Calculated properties

Within r2SCAN, an O atom (neighbours Ga at 1.86 Å (which has 4 O), In at 2.12 Å (5 O), In at 2.13 Å (3 O); 2.79 Å from the defect) at an O vacancy holding one H (charge 0; as H on metal; the missing O was bonded to 2 In, 1 Ga and 1 Zn; nearest metals Ga at 1.8 Å, Zn at 1.8 Å, In at 2.3 Å, In at 3.5 Å and In at 3.6 Å) in a-InGaZnO4 model prepared by cooling at 270 K/ps (remark: a learned potential made the glass; this form is never the stable one in HSE06) is found to have a net s spin on the atom (in its PAW sphere) of 0.004 electrons and a net p spin on the atom (in its PAW sphere) of 0.049 electrons. A surface O atom (bonded to Si, and to Hf of the adsorbate; 0.7 Å below the adsorbate-free surface's top heavy atom; one of 2 alike) beside the adsorbed product of the step O-H* + O-Hf(MeCp)2(OMe)* → (O)2Hf(MeCp)2* + MeOH (earlier: Hf(MeCp)2Me(OMe) binds at O-H and loses Me as CH4) on amorphous SiO2 surface at a coverage of 4.1 OH per nm² (coverage 0.69 per nm²) was studied in r2SCAN+rVV10 (remark: one small patch, and a learned potential made the glass; the surface is metastable, as it has a lower form; the product may have lower forms), where its bond length O-Si equals 1.60 Å and its bond length O-Hf (to the adsorbate) equals 2.01 Å. Within transition-state theory on optB88-vdW//r2SCAN+rVV10, the reaction HfCpCl3 → C5H4Cl3Hf* + H* (by C-H scission; HfCpCl3 = trichloro(cyclopentadienyl)hafnium) at a full inhibitor layer of acetic acid (bound by AcOH → C2H3O2* + ½ H2; 7.6 per nm²), less one molecule per cell, on bare Ru(0001) slab (1.57 nm² cell, gas at 10 Pa) (remark: not checked against measurements; assumes that the H is carried off; with estimated vibrations) is found to have a log10 of the net rate per site in s⁻¹, ignoring competing reactions (150 °C) of -16.1, a log10 of the net rate per site in s⁻¹, ignoring competing reactions (250 °C) of -13.4 and a log10 of the net rate per site in s⁻¹, ignoring competing reactions (350 °C) of -11.6. Within rev-vdW-DF2, the band of the Ge-H stretch of GeH3 bonded to Ge (one mode per cell) at the reacting site before the step GeH3* → GeH* + H2(g) (at two bonded surface atoms (Ge-GeH3 and Ge-H)) on Si(110) with adsorbed H covering the rest of the surface (1.3 nm² cell) is found to have a mean length of the stretching bonds of 1.537 Å.